Computed values

Y2ZrO5 (space group P21/c) | r2SCAN | shear modulus 78 GPa | Young modulus 201 GPa
ordered InAs0.25P0.75 (space group Amm2) | r2SCAN | high-frequency dielectric constant ε_∞ (r2SCAN) 10.41
ScCu4Si2 (space group P42/mnm) | r2SCAN | shear modulus 62 GPa | Young modulus 162 GPa
Sc4InN3 (space group P63/mmc) | r2SCAN | volume 14.2 Å^3/atom
KCuZnTe2 (space group I-4m2) | HSE06 | computed bandgap energy 1.96 eV
copper tungsten selenide (space group I-42m) | strained cells' stresses (r²SCAN+rVV10) | longitudinal elastic constant supplied to AMSET 55 GPa
CuInGeSe4 (space group I-4), wavelength: 228 | HSE06 | HSE06 refractive index at 228 nm 2.78 | birefringence Δn (λ = 228 nm, HSE06 bands) 0.509
Li2CoTi3(PO4)6 (space group R3) | r²SCAN+U | incompressibility 94 GPa
FeCoP (space group Pnma) | r2SCAN | ΔH_f -0.43 eV per atom
Na2AuSn3 (space group P63/mmc) | r2SCAN | ΔH_f -0.32 eV per atom
orthorhombic calcium titanate | r²SCAN+rVV10 | ρ 4.08 g/cm³ | energy relative to competing phases -41 meV/atom | cohesive energy per atom 6.65 eV per atom; vs measured: density = 4 g/cm³
Sc5Ga2Bi (space group I4/mcm), (114) surface | r2SCAN | WF 3.65 eV
Tm6MnGe2S14 (space group P3) | r2SCAN | ΔH_f -1.75 eV per atom
wurtzstannite copper cadmium germanium sulfide, temperature: 300, carriers: holes, doping: 19 | r2SCAN | AMSET hole mobility along the second-best axis at 300 K 17 cm²/(V s) | fraction of hole scattering due to polar phonons in the pure crystal at 300 K 93 % | inverse hole lifetime due to polar phonons in the impurity-free crystal at 300 K 45.6 per ps | μ_p from AMSET at 300 K and 10¹⁹ holes/cm³ 17 cm²/(V s) | σ (p = 10¹⁹ cm⁻³, 300 K, AMSET) 27 S/cm | p-type PF_max (AMSET, best axis, 300 K) 9.9 μW/(cm K²)
MgMn2As2(10-11) surface (space group P-3m1) | r2SCAN | VBM depth below vacuum 4.09 eV
Ba5Bi3F (space group Pnma) | r²SCAN+rVV10 | incompressibility 30 GPa
Ru3Rh7 (space group P-6m2) | r²SCAN, from the Fermi surface | ⟨ω_p⟩ 7.20 eV
Sr3MgSi8 (space group R32) | r²SCAN, with independent particles | film k at 193 nm 2.19 | film n at 193 nm 0.85
ZnAlON (space group Pmc21) | r²SCAN+rVV10 | computed minimum direct band gap 2.88 eV
S (space group P3221) | the Bethe-Salpeter equation for an X-ray absorption spectrum (on r²SCAN's bands) | X-ray absorption cross section at the first maximum of the sulfur K edge from the Bethe–Salpeter equation 0.65 Mb
GaCrSe3 (space group Pnma), gap: own, wavelength: 365, period: 100, width: 30, height: 150 | Meep, on r²SCAN with the gap of VASP's r²SCAN+rVV10 | ER of the wire-grid polarizer (WGP) at 365 nm 18.3 dB | WGP transmittance at 365 nm 71 %
CdIn2GeN4 (space group Pmn21), temperature: 300, bands: hse06, carriers: holes, doping: 19 | AMSET without the carriers' screening of phonons (r²SCAN's bands fitted to HSE06's, with spin-orbit coupling) | μ_h (AMSET, 300 K) 40 cm²/(V s) | AMSET hole mobility along the second-best axis at 300 K 27 cm²/(V s) | fraction of hole scattering due to polar phonons in the pure crystal at 300 K 76 % | inverse hole lifetime due to polar phonons in the impurity-free crystal at 300 K 26.1 per ps | μ_p from AMSET at 300 K and 10¹⁹ holes/cm³ 19 cm²/(V s) | σ (p = 10¹⁹ cm⁻³, 300 K, AMSET) 31 S/cm
4H-Ba0.5Sr0.5MnO3(10-10) surface | r²SCAN+U (remark: may be polar) | E_surf 1.19 J m-2
Cu2CdSiTe3S (space group Cm) | Boltzmann equation in r²SCAN | off-diagonal share of the lattice thermal conductivity at 300 K from r2SCAN Boltzmann transport 2.09 % | lattice thermal conductivity anisotropy ratio κ_max/κ_min at 300 K (BTE, r2SCAN) 1.32 | lowest principal lattice thermal conductivity at 300 K from the phonon Boltzmann equation with r2SCAN force constants 3.06 W/(m K) | mean phonon Γ/ω at 300 K (r2SCAN BTE) 2.20 % | r2SCAN direction-averaged lattice thermal conductivity κ_L at 300 K 3.56 W/(m K)